We ran DFT-r2SCAN on Sc2Pt2Ga3Sn intermetallic (Cm) and found that its electronic density of states N(E_F) with SO coupling is 0.25 per eV per atom.

When UGeS (P4/nmm) is calculated with DFT-r2SCAN, the electronic density of states N(E_F) with SO coupling is 1.00 per eV per atom.

We ran DFT-r2SCAN on Ta3Nb2W intermetallic (Imma) and found that its electronic density of states N(E_F) with SO coupling is 1.13 per eV per atom and its spin-orbit-corrected cohesive energy E_coh is 7.17 eV/atom.

When Hf3Rh4Zn intermetallic (R-3m) is calculated with DFT-r2SCAN, the electronic density of states N(E_F) with SO coupling is 0.79 per eV per atom and the spin-orbit-corrected cohesive energy E_coh is 5.96 eV/atom.

When Ga4Bi3As (gallium bismuth arsenide) (P-43m) is calculated with r²SCAN+rVV10, the electronic density of states N(E_F) with SO coupling is 0.06 per eV per atom.

We ran DFT-r2SCAN on Ti3Cu2Au intermetallic (P4mm) and found that its electronic density of states N(E_F) with SO coupling is 0.71 per eV per atom.

We ran DFT-r2SCAN on filled skutterudite BaIr4As12 and found that its electronic density of states N(E_F) with SO coupling is 0.51 per eV per atom.

We ran DFT-r2SCAN on La2HfPt3Ge4 (P-4m2) and found that its electronic density of states N(E_F) with SO coupling is 0.40 per eV per atom.

We ran DFT-r2SCAN on Zr6TaZn5 (Immm) and found that its electronic density of states N(E_F) with SO coupling is 0.97 per eV per atom and its spin-orbit-corrected cohesive energy E_coh is 4.25 eV/atom.

We ran DFT-r2SCAN on PdAu2Ga4 intermetallic (C2/m) and found that its electronic density of states N(E_F) with SO coupling is 0.26 per eV per atom.

When Cu2Ag2AuZn2 intermetallic (C2/m) is calculated with DFT-r2SCAN, the electronic density of states N(E_F) with SO coupling is 0.24 per eV per atom.

We ran DFT-r2SCAN on HfTiCu2Si4 (hafnium titanium copper silicide) (P4mm) and found that its electronic density of states N(E_F) with SO coupling is 0.41 per eV per atom and its spin-orbit-corrected cohesive energy E_coh is 5.08 eV/atom.